Calculated properties

- SiH2(NMe2)2 adsorbed on fluorinated α-Al2O3(0001), with 15.3 bridging F per nm², coverage 0.73 per nm², intact: r2SCAN+rVV10 (remark: not checked against measurements) adsorbate binding energy E$_{b}$ (more negative = stronger binding) -0.40 eV
- SiH$_{2}$Cl$_{2}$ on OH/H-terminated Si(100)-(2×1), one of each per dimer, with the OH groups all on one side of the dimer row, coverage 0.85 per nm², intact: RPA+rSE@PBEsol//r2SCAN+rVV10 (remark: not checked against measurements) adsorbate binding energy E$_{b}$ (more negative = stronger binding) -0.48 eV
- HI adsorbed on Ru(0001), with a quarter layer of O in hcp hollows (2×2), coverage 0.99 per nm², intact: r2SCAN+rVV10 (remark: not checked against measurements; at best metastable, as a reacted form is lower in r2SCAN+rVV10) adsorbate binding energy E$_{b}$ (more negative = stronger binding) -1.04 eV
- atomic F adsorbed on bare rutile TiO2(110), coverage 0.87 per nm²: HSE06-D3//r2SCAN+rVV10 (remark: not checked against measurements; the program warned about an electronic state; a self-trapped state could be lower; the gap nearly closes, so it's sensitive to the cell and method; depends on the slab's thickness) adsorbate binding energy E$_{b}$ (more negative = stronger binding) -1.59 eV, E$_{ad}$ referenced to 0.5 F$_{2}$ -0.82 eV
- pyridine adsorbed on amorphous SiO2 with 4.1 Si-CH3 per nm², coverage 0.69 per nm², intact: RPBE-D3//r2SCAN+rVV10 (remark: not checked against measurements; one small patch, and a learned potential made the glass) adsorbate binding energy E$_{b}$ (more negative = stronger binding) -0.56 eV
- I2 adsorbed on Si-terminated NiSi2(111): optB88-vdW//rev-vdW-DF2 (remark: the same calculation in rev-vdW-DF2 missed its lab check) adsorption energy ΔE$_{ads}$ (exothermic negative) -0.98 eV, ΔE$_{f}$ [HI(g)/H$_{2}$(g) reference] -1.03 eV
- HCOOH adsorbed on the hydroxylated monoclinic HfO$_{2}$ ($\bar{1}$11) surface (2.3 terminal OH/nm² and 2.3 bridging OH/nm²), coverage 0.76 per nm², intact: RPBE-D3//r2SCAN+rVV10 (remark: not checked against measurements; at best metastable, as a reacted form is lower in r2SCAN+rVV10) adsorbate binding energy E$_{b}$ (more negative = stronger binding) -1.08 eV
- adsorbed BF$_{3}$ on β-Si$_{3}$N$_{4}$(0001) terminated with 6.0 F plus 6.0 NH per nm², coverage 0.67 per nm², intact: r2SCAN+rVV10 (remark: not checked against measurements) adsorbate binding energy E$_{b}$ (more negative = stronger binding) -0.39 eV